Calculated properties

LAK on r2SCAN geometries run on low-density a-InGaZnO₄ model with ρ = 5.24 g·cm⁻³, In atom (bonded to 6 O; 3.11 Å from the defect) at interstitial H (charge -1; as H on metal; nearest metals Zn at 1.6 Å, Zn at 1.7 Å, Ga at 3.0 Å, In at 3.1 Å and Zn at 3.1 Å) (remark: such values missed their lab check, which had only other elements; a learned potential made the glass; usually not the lowest form at this charge; includes a lasting rearrangement of the glass; the sign means little, as η is near 1) finished: quadrupole coupling C_Q of ¹¹⁵In = 209 MHz